{"compound": "BSe", "space_group": "R-3m", "system": "atomically thin sheet, layer count 4", "method": "r2SCAN+rVV10", "theoretical bandgap [eV]": 2.25}
{"compound": "(11-20) AlB3As4 surface", "space_group": "R3m", "system": "thickness t = 5.2 Å", "method": "SG4", "vacuum work function [eV]": 5.20}
{"compound": "(10-10) La3IrNi2Sn3 surface", "space_group": "P-62m", "system": "thickness t = 19.2 Å", "method": "BEEF-vdW", "remark": "doubtful: it includes the strain energy of another functional's geometry", "γ_surf [J/m2]": 1.09}
{"compound": "Hf3TiC2N2", "space_group": "P4/mmm", "system": "neutral C-site vacancy (next to 6 Hf), 32-atom supercell, elemental reference states", "method": "hybrid DFT (HSE06)", "remark": "doubtful: it includes the strain energy of another functional's geometry", "formation energy E_f [eV]": 2.02}
{"compound": "Hf4NbC5", "space_group": "I4/m", "system": "substitutional Mo impurity at the Nb site, 1-in-4 replacement", "method": "hybrid DFT (HSE06)", "density of states within about 0.4 eV of the Fermi energy [states/eV per atom]": 0.189}
{"compound": "BaLa2FeS5", "space_group": "I4/mcm", "system": "neutral Ba-site vacancy, 36-atom supercell, elemental reference states", "method": "DFT (PBEsol)", "remark": "doubtful: it relaxed to a cell whose proportions differ from the given one's by over 8%", "formation energy E_f [eV]": 5.38}
{"compound": "(100) LaIrGa3 surface", "space_group": "I4mm", "system": "thickness t = 4.3 Å", "method": "SCAN+rVV10", "remark": "doubtful", "density of states within about 0.2 eV of the Fermi energy [states/eV per atom]": 0.855}
{"compound": "Si6C5Ge", "space_group": "Pm", "system": "neutral C-site vacancy (site 3 of 5), 24-atom supercell, elemental reference states", "method": "DFT (PBEsol)", "formation energy E_f [eV]": 2.98}
{"compound": "Pt2Co2SiGe", "space_group": "P4mm", "system": "substitutional Ni impurity at the Co site, with 12.5% nickel", "method": "r2SCAN+rVV10", "density of states within about 0.4 eV of the Fermi energy [states/eV per atom]": 0.518, "spin polarization near EF [%]": -55.55, "net spin magnetic moment per cell [μB]": 5.572, "maximum site-projected spin moment [μB]": 1.428}
{"compound": "(10-10) V2GaC MAX phase surface", "system": "thickness t = 7.5 Å", "method": "HISS", "theoretical bandgap [eV]": 0.00}
{"compound": "SrTiO3", "space_group": "P21/m", "system": "(100) surface, 16.1 Å film", "experiment": "bulk SrTiO3 (Pm-3m): band gap = 3.2 eV (298 K)", "method": "DFT (PBEsol)", "theoretical bandgap [eV]": 3.39}
{"compound": "Ti2VB2", "space_group": "P4/mbm", "system": "neutral He interstitial, 30-atom supercell, elemental reference states", "method": "DFT-LDA", "remark": "doubtful: it includes the strain energy of another functional's geometry", "formation energy E_f [eV]": 2.29}